r2SCAN+rVV10 predicts that AgCu2TeSe4 (I-42m, No. 121) has a small-sphere absorption in water over the 400–700 nm range of 23 μm²/μm³ and a small-sphere absorption in water over the 700–1350 nm range of 5.3 μm²/μm³.
DFT (r2SCAN) gives BiZrS2 (C2/c, No. 15) a DOS at the Fermi level of 0.47 per eV per atom.
r2SCAN+rVV10 shifted to the HSE06 gap predicts that RbHgIF2 (P2_1/m, No. 11) has a long-wavelength index of refraction of 1.79, an optical dielectric constant of 3.21, an index of refraction at 589 nm of 1.84, an optical birefringence (λ → ∞) of 0.260, a refractive-index anisotropy at 589 nm of 0.303 and an Abbe no. of 20.
DFT (r2SCAN) predicts that Ba3Lu2WO9 (P-3m1, No. 164) has a W–O nearest-neighbor distance of 1.93 Å, a Lu–O nearest-neighbor distance of 2.11 Å and a Ba–O nearest-neighbor distance of 2.89 Å.
DFT (r2SCAN) predicts that Na6CdSn2 (C2/m, No. 12) has an E_f of -0.24 eV per atom.
r2SCAN+rVV10 predicts that ordered NbSe1.5S0.5 (P-6m2, No. 187) has a logarithmic derivative of the magnetic moment with respect to volume of 0.93 and a hydrostatic bulk modulus of 36.6 GPa.
DFT (r2SCAN) predicts that LaRhZnGe2 (I-4m2, No. 119) has a magnitude of C_Q(Ge) of 34.4 MHz and a highest Ge NQR frequency of 5.57 MHz.
DFT (r2SCAN) gives Mo2Ni6Rh (C2/m) a per-atom electron population of the occupied Mo(4d) states of 5.3, a mean energy of the filled molybdenum 4d states measured from the Fermi level of -3.44 eV, a per-atom electron population of the occupied Ni(3d) states of 8.8, a mean energy of the filled nickel 3d states measured from the Fermi level of -2.14 eV, a per-atom electron population of the occupied Rh(4d) states of 8.3 and a mean energy of the filled rhodium 4d states measured from the Fermi level of -3.42 eV.
DFT (r2SCAN) gives BaSrZrO4 (I4mm, No. 107) an average volume per atom of 16.2 Å3/atom.
r2SCAN+rVV10 gives Ag6AsCl12 (R-3) a mean energy of the filled chlorine 3p states measured from the Fermi level of -2.88 eV.
DFT (r2SCAN) gives LiY3Si2O8F2 (C2/c, No. 15) a C44 of 67.4 GPa, a C55 of 76.4 GPa, a C66 of 74.5 GPa, a C15 of -2.2 GPa, a C25 of -19.6 GPa and a C35 of -9.1 GPa.
DFT (r2SCAN) gives K2ZrAs2O6 (P-3m1, No. 164) a Bader partial charge averaged over K sites of 0.85 e, a Bader partial charge averaged over Zr sites of 2.72 e, a Bader partial charge averaged over As sites of 1.74 e and a Bader partial charge averaged over O sites of -1.31 e.
DFT (r2SCAN) gives Mg2BiH (Pnma, No. 62) an E_g (r2SCAN, no SOC) of 0.93 eV.
DFT (r2SCAN) gives Fe5Rh2Pt (I4/mmm, No. 139) a R at λ = 450 nm of 57 %, a R at λ = 550 nm of 54 %, a R at λ = 633 nm of 55 % and a R at λ = 650 nm of 56 %.
DFT (r2SCAN) gives Ta3C2 (R-3c, No. 167) a resistivity–mean free path product along the worst axis of 17.9 ×10⁻¹⁶ Ω m².
DFT (r2SCAN) gives Ca3Ce2TiAs6 (C2/m, No. 12) an n-type DOS effective mass of 2.2 m_e, an effective density of states for electrons at T = 300 K of 8.2e+19 cm^-3, a gap to the next-higher conduction band of 0.03 eV, a m_h of 0.93 m_e, an effective hole mass for density of states calculations of 1.5 m_e and an effective density of states for holes at T = 300 K of 4.6e+19 cm^-3.
DFT (r2SCAN) predicts that LaCoAl11 (C2/m, No. 12) has a magnitude of C_Q(Co) of 11.4 MHz and a highest Co NQR frequency of 2.29 MHz.
DFT (r2SCAN) gives Li4Ag4Al (I4/mmm) a real relative permittivity (n² − k²) at 633 nm of -18 and an imaginary relative permittivity (2nk) at 633 nm of 8.9.
DFT (r2SCAN) predicts that VCoNiRh (Pmmm) has a magnetization of 0.21 T and a spin polarisation P(E_F) of -86 %.
DFT (r2SCAN) predicts that Mg3NiRu2Sn3 (P-62m, No. 189) has an average volume per atom of 17.1 Å3/atom.
DFT (r2SCAN) gives Ba2PdGe2 (C2/m, No. 12) an average volume per atom of 29.1 Å3/atom.
r2SCAN+rVV10 predicts that (H3O)4(SO4)2·9H2O (Cm) has an electron effective mass of 0.55 m_e.
DFT (r2SCAN) predicts that Y3ScO6 (Ia-3, No. 206) has an avg. Bader vol. (Y) of 12.8 Å3, an avg. Bader vol. (Sc) of 8.9 Å3 and an avg. Bader vol. (O) of 15.7 Å3.
DFT (r2SCAN) predicts that TaMoRh6 (P4/mmm, No. 123) has a PDOS(E_F) of tantalum 5d orbitals per eV per atom of Ta of 0.24, a PDOS(E_F) of molybdenum 4d orbitals per eV per atom of Mo of 0.51 and a PDOS(E_F) of rhodium 4d orbitals per eV per atom of Rh of 0.60.